DFT results

tetragonal ZnPd3Dy2Si4 (P-4m2, #115)
functional: DFT-PBEsol
calculated band gap: 0.00 eV

monoclinic AlIn4N3As2 (Cm, #8), on the lattice of In4AlN3P2
functional: DFT-HSE06
calculated band gap: 0.00 eV

tetragonal Cd2Zn2SSe3 (P-42_1m, #113)
functional: DFT-HSE06
calculated band gap: 1.97 eV

tetragonal Ni4ZrS4 (I-42m, #121)
functional: AM05
calculated band gap: 0.00 eV

chalcopyrite GaAgSe2, +2.25% shear strain between [110] and [001]
functional: DFT-PBEsol
calculated band gap: 0.23 eV
expt.: unstrained GaAgSe2 (chalcopyrite, I-42d): band gap = 1.83 eV (300 K)

triclinic Al5Ir2NiCo2 (P1, #1), P1 order
functional: HSEsol
calculated band gap: 0.00 eV

tetragonal Pt6NiCu (I4/mmm, #139)
functional: DFT-r2SCAN
calculated band gap: 0.00 eV

trigonal Ti3STe5 (P3m1, #156), +3% biaxial strain in the (0001) plane
functional: LAK
calculated band gap: 0.00 eV